{"compound": "Y4NiCu3", "space_group": "P4/mmm", "method": "DFT (LDA)", "formation energy [eV per atom]": -0.2}
{"compound": "V3Mo3Pd2", "space_group": "R32", "method": "hybrid DFT (HSE06)", "formation energy [eV per atom]": 0.0}
{"compound": "CuPt2NiAl4", "space_group": "Cmmm", "method": "DFT (r2SCAN)", "formation energy [eV per atom]": -0.7}
{"compound": "Pd6Au2Mg3Cd", "space_group": "I4mm", "method": "r2SCAN+rVV10", "formation energy [eV per atom]": -0.5}
{"compound": "Ir3Ga2Al", "space_group": "P4/mmm", "method": "DFT-PBEsol", "formation energy [eV per atom]": -0.6}
{"compound": "SrNiZnAl2", "space_group": "I4mm", "method": "optB88-vdW", "formation energy [eV per atom]": -0.4}
{"compound": "NaAgLiRhH6", "space_group": "F-43m", "method": "RPA@r2SCAN", "formation energy [eV per atom]": -0.2}
{"compound": "TaWMo2", "space_group": "C2/m", "method": "BEEF-vdW", "formation energy [eV per atom]": -0.1}
{"compound": "VPd2Cu", "space_group": "P4/mmm", "method": "hybrid DFT (HSE06)", "formation energy [eV per atom]": -0.2}
{"compound": "TiVC", "space_group": "Pmn2_1", "method": "PET-OMAD-S (machine-learned potential)", "formation energy [eV per atom]": -0.6}
{"compound": "Tl2MnSnTe4", "space_group": "I-42m", "method": "r2SCAN+rVV10", "remark": "doubtful: it includes the strain energy of another functional's geometry", "formation energy [eV per atom]": -0.4}
{"compound": "Ti3W5", "space_group": "Cmmm", "method": "PET-OMat-S (machine-learned potential)", "formation energy [eV per atom]": 0.0}
{"compound": "NbPt2S2Se4", "space_group": "P3m1", "method": "r2SCAN+D3(BJ)", "formation energy [eV per atom]": -0.6}
{"compound": "PtInSi", "space_group": "F-43m", "method": "DFT (LDA)", "formation energy [eV per atom]": -0.4}
{"compound": "Y2ScGaN4", "space_group": "Pmmm", "method": "r2SCAN+SOC", "formation energy [eV per atom]": -1.4}
{"compound": "BaPdBiO6", "space_group": "P312", "method": "rMS-RPBEl", "formation energy [eV per atom]": -1.0}
{"compound": "HfWC", "space_group": "P31m", "method": "DFT (LDA)", "formation energy [eV per atom]": -0.5}
{"compound": "HfZrBr8", "space_group": "P2", "method": "r2SCAN+D3(BJ)", "formation energy [eV per atom]": -1.8}
{"compound": "orthorhombic MgGeN2", "method": "DFT (r2SCAN)", "formation energy [eV per atom]": -0.7}
{"compound": "GaIn2B2As5", "space_group": "Cm", "method": "AM05", "remark": "doubtful: it includes the strain energy of another functional's geometry", "formation energy [eV per atom]": 0.1}
{"compound": "KYO2", "space_group": "P6_3/mmc", "method": "SCAN+rVV10", "formation energy [eV per atom]": -3.1}
{"compound": "SrAg2P4", "space_group": "I4/mmm", "method": "hybrid DFT (HSE06)", "remark": "doubtful: it includes the strain energy of another functional's geometry", "formation energy [eV per atom]": -0.2}
{"compound": "Sc4S", "space_group": "R-3m", "method": "MS1", "formation energy [eV per atom]": -0.7}
{"compound": "Cd4HgS3Se2", "space_group": "Imm2", "method": "WC", "remark": "doubtful: it includes the strain energy of another functional's geometry", "formation energy [eV per atom]": -0.5}